| Formula | Symmetry | Functional | Average DOS within approximately ±0.2 eV of the Fermi level [states/eV per atom] | Average vF [10⁵ m/s] | G_VRH [GPa] | Young's modulus (Voigt–Reuss–Hill average) [GPa] | Elastic constant C11 [GPa] | Elastic constant C12 [GPa] |
|---|---|---|---|---|---|---|---|---|
| InSc2S | R-3m, No. 166 | DFT (LDA) | 0.487 | 4.027 | 49.20 | 125.0 | 155.2 | 40.43 |